Simulation summary

| Compound | Space group | Theory | Result |
|---|---|---|---|
| monoclinic Sc₈Co₂Al | #12 | r²SCAN | principal EFG component V_zz at the Co site 4.64 ×10²¹ V/m²; Co-site field-gradient asymmetry parameter 0.36; absolute value of the nuclear quadrupole coupling constant of cobalt 47.1 MHz; highest NQR transition frequency for Co 9.96 MHz; principal EFG component V_zz at the Al site 0.84 ×10²¹ V/m²; Al-site field-gradient asymmetry parameter 0.20 |
| Ti2Pd2InGa | P-6m2 | r²SCAN | closest Pd–Ga contact distance 2.60 Å; closest Pd–In contact distance 2.60 Å; shortest Ti–Ti bond length 2.65 Å |
| triclinic NiV₅(PO₄)₆ | #1 | r²SCAN+U | O 2p electron count per atom (filled states) 5.0; normalized first moment of the occupied O 2p projected density of states about the VBM -4.84 eV |
| YAu2Al4 | Pnma | r²SCAN | Drude plasma energy ħΩ_p 3.34 eV; Fermi-surface rms average of v_F 5.79 ×10⁵ m/s; ρ·λ 27.0 ×10⁻¹⁶ Ω m²; ω_p,min 1.97 eV; largest principal value of ω_p 4.74 eV; ρ_0λ along the best axis 13.6 ×10⁻¹⁶ Ω m² |
| tetragonal La₃YbCu₂O₈ | #99 | r²SCAN | magnetization M 0.0 μ_B/atom |
| tetragonal Ca₂Rh₃IrP₄ | #115 | r²SCAN | average Bader charge of Ca 1.40 e; average Bader charge of Rh -0.38 e; average Bader charge of Ir -0.49 e; average Bader charge of P -0.29 e |
| cubic Ra₂AmReO₆ | #225 | r²SCAN | Ra 6d PDOS at E_F (states/eV/Ra atom) 0.039; Am 6d PDOS at E_F (states/eV/Am atom) 0.069; Am 5f PDOS at E_F (states/eV/Am atom) 0.65; Re 5d PDOS at E_F (states/eV/Re atom) 0.85; O 2p PDOS at E_F (states/eV/O atom) 0.10 |
| RuPtGaAl | Pmmm | r²SCAN | average Bader volume of Ru 18.7 Å3; average Bader volume of Pt 21.0 Å3; average Bader volume of Ga 10.6 Å3; average Bader volume of Al 4.9 Å3 |